Computed values

Crystal & System & Functional & Remark & Result \\
\hline
SiH2(NHtBu)2 adsorbed on a free monolayer of MoS2 & coverage 0.72 per nm², intact & rev-vdW-DF2//r²SCAN+rVV10 & not checked against measurements & adsorption energy (negative if bound) -0.63 eV \\
Ni(PF$_{3}$)$_{4}$* on NiSi(010) (Ni/Si termination, cell with b < a < c) & - & rev-vdW-DF2 & this method missed its lab check; the surface itself rearranges & adsorption energy (negative if bound) -0.46 eV; formation energy (against Ni(s), HF(g), PH3(g) and H2(g)) -7.97 eV \\
MoF$_{6}$ on Mo(111) & - & optB88-vdW//rev-vdW-DF2 & the same calculation in rev-vdW-DF2 missed its lab check & adsorption energy (negative if bound) -3.51 eV; formation energy (against Mo(s), HF(g) and H2(g)) -5.39 eV \\
SiCl$_{3}$N(C(CH$_{3}$)(NCH$_{3}$))(CH$_{3}$)* on CoSi(100) (Co/Si termination) & - & rev-vdW-DF2 & this method missed its lab check; a lower, chelated state may have been missed & adsorption energy (negative if bound) -1.27 eV; formation energy (against CH4(g), NH3(g), SiH4(g), HCl(g) and H2(g)) 0.19 eV \\
tricarbonyl(1,3-cyclohexadiene)ruthenium adsorbed on bare RuO2(110) & coverage 0.85 per nm², intact & r²SCAN+rVV10 & this method missed its lab check; partly dissociated, with a bond stretched by over 18%; the slab's magnetism is unchecked; the slab's magnetism is probably much exaggerated & adsorption energy (negative if bound) -2.24 eV \\
CF$_{4}$ on Rh(211) & - & optB88-vdW//rev-vdW-DF2 & the same calculation in rev-vdW-DF2 missed its lab check & adsorption energy (negative if bound) -0.26 eV; formation energy (against HF(g), CH4(g) and H2(g)) 2.20 eV \\
GeCl$_{2}$/α-cristobalite SiO$_{2}$(101), single-silanol density 4.9 nm⁻² & coverage 0.61 per nm², intact & HSE06-D3//r²SCAN+rVV10 & the same calculation in r2SCAN+rVV10 missed its lab check & adsorption energy (negative if bound) -0.98 eV \\
atomic Cl adsorbed on Si(111), with one OH on each top Si atom & coverage 0.87 per nm² & r²SCAN+rVV10 & not checked against measurements; a self-trapped state could be lower; the gap nearly closes, so it's sensitive to the cell and method; an idealized termination & adsorption energy (negative if bound) -2.37 eV; adsorption energy (against half a free Cl2 molecule) -1.06 eV \\
F atom adsorbed on bare TiN(100) & coverage 0.86 per nm² & RPBE & the same calculation in r2SCAN+rVV10 missed its lab check & adsorption energy (negative if bound) -5.14 eV; adsorption energy (against half a free F2 molecule) -4.16 eV \\
benzotriazole adsorbed on Co(0001), with a full layer of H in fcc hollows & coverage 1.19 per nm², intact & rev-vdW-DF2 & not checked against measurements & adsorption energy (negative if bound) -0.65 eV \\
O$_{2}$ adsorbate on the Co/Si-terminated CoSi$_{2}$(110) facet & - & r²SCAN+rVV10//rev-vdW-DF2 & the same calculation in rev-vdW-DF2 missed its lab check & adsorption energy (negative if bound) -3.11 eV; formation energy (against H2O(g) and H2(g)) 1.86 eV \\
MoO$_{2}$Cl$_{2}$ on bare, buckled-dimer Si$_{0.5}$Ge$_{0.5}$(100) with p(2×2) periodicity & coverage 0.82 per nm², intact & r²SCAN+rVV10 & this method missed its lab check; one random arrangement of the alloy; at best metastable, as a reacted form is lower in r2SCAN+rVV10 & adsorption energy (negative if bound) -2.28 eV \\
CO adsorbate on a bare β-Mo$_{2}$N(001) slab & coverage 0.69 per nm², intact & RPBE & the same calculation in r2SCAN+rVV10 missed its lab check; the surface is metastable, as it has a lower form & adsorption energy (negative if bound) -1.29 eV \\
Ti(OtBu)4 adsorbed on hydroxylated α-Al2O3(0001), with 15.3 bridging OH per nm² & coverage 0.73 per nm², intact & ωB97M-V//r²SCAN+rVV10 & not checked against measurements & adsorption energy (negative if bound) -1.20 eV \\
SiH2(NHtBu)2 adsorbed on hydroxylated anatase TiO2(001), with 4.7 terminal OH per nm² & coverage 0.39 per nm², intact & ωB97M-V//r²SCAN+rVV10 & not checked against measurements; the real surface's reconstruction is left out; at best metastable, as a reacted form is lower in r2SCAN+rVV10 & adsorption energy (negative if bound) -1.27 eV \\
HBr/bixbyite-Y$_{2}$O$_{3}$(111) (clean surface) & coverage 0.52 per nm², intact & RPBE-D3//r²SCAN+rVV10 & not checked against measurements; at best metastable, as a reacted form is lower in r2SCAN+rVV10 & adsorption energy (negative if bound) -0.38 eV \\